Computed values

Task: estimate the PBEsol on HSE06 geometries result for a pair made of a Li dopant on a Ga site and an O monovacancy in beta-gallium oxide (charge -1, spin 1/2, on the O site with 3 Ga at a mean 1.91 Å and the Ga site with 6 O at a mean 2.00 Å, about C1 symmetry, nucleus: Li with 5 O at 1.93 to 2.25 Å, part of the defect, 3.45 Å from the atom with the most spin) (remark: this charge is never the stable one).
Answer: isotropic hyperfine constant a(⁷Li) 0.81 MHz, dipolar HFCC A_dip of ⁷Li (A∥ = A_iso + 2A_dip) 1.00 MHz, ⁷Li quadrupolar coupling constant CQ -0.16 MHz and net spin within the atom's Voronoi cell 0.031 electrons